Calculated properties

When Br2 Cl2 In2 Pb1 in C2/m is calculated with r2SCAN+rVV10, the average electron effective mass is 0.62 m_e.

We ran DFT-r2SCAN on Pr2Pd2Cd in P4/mbm and found that its intraband plasma frequency is 3.62 eV, its Fermi velocity v_F (rms) is 4.37 ×10⁵ m/s, its figure of merit ρ_0λ is 17.7 ×10⁻¹⁶ Ω m², its plasma frequency along the direction where it is lowest is 3.59 eV, its ω_p,max is 3.67 eV and its best-axis ρλ is 15.6 ×10⁻¹⁶ Ω m².

We ran DFT-r2SCAN on Ca2Ni3RhGa4 in P-4m2 and found that its volume per atom is 16.7 Å^3/atom.

We ran DFT-r2SCAN on Ba1 In6 O12 Sr2 in P-6 and found that its barium 5p occupation number per atom is 5.9, its occupied Ba 5p band center relative to the valence band maximum is -11.13 eV, its indium 5s occupation number per atom is 0.6, its occupied In 5s band center relative to the valence band maximum is -4.26 eV, its indium 5p occupation number per atom is 0.8 and its occupied In 5p band center relative to the valence band maximum is -2.42 eV.

We ran r2SCAN+rVV10 on AgMn2Te4 in Fd-3m (remark: metallic, and in good metals electrons carry most of the heat) and found that its ratio of bulk modulus to shear modulus is 4.71, its longitudinal wave speed c_L is 3.27 km s⁻¹, its transverse elastic wave velocity v_t is 1.33 km s⁻¹, its average sound velocity is 1.51 km s⁻¹, its characteristic Debye temperature Θ is 149 K and its theoretical minimum κ_L is 0.36 W/(m K).

When Hf1 Ni2 Te3 in P21/m is calculated with r2SCAN+rVV10, the Ni–Te nearest-neighbor distance is 2.51 Å and the Ni–Hf nearest-neighbor distance is 2.68 Å.

When Hf3Ir2Zn in Cmmm is calculated with DFT-r2SCAN, the spectral width of the hyperbolic regime is 0.00 eV and the average interband contribution to Im(ε) in the 800–2500 nm range is 29.

When Ag8Au2Sn in C2/m is calculated with DFT-r2SCAN, the average interband contribution to Im(ε) in the 800–2500 nm range is 44.